Crystal	System	Functional	Remark	W 4f7/2 core-electron binding energy (CEBE) from E_F on a scale anchored to one measured line [eV]	ΔBE(W 4f7/2) vs. the substrate peak [eV]
adsorbate-free W(110)	surface W atom (bonded to H and 10 W, and to Si of the adsorbate; 0.1 Å above the adsorbate-free surface's top heavy atom; one of 6 alike) beside intact adsorbed trisilylamine, at a coverage of 0.88/nm²	PBEsol ΔSCF on r2SCAN+rVV10 geometries	its lab check passed, but had no case like this; partly dissociated, with a bond stretched by over 18%; at best metastable, as a reacted form is lower	31.11	-0.28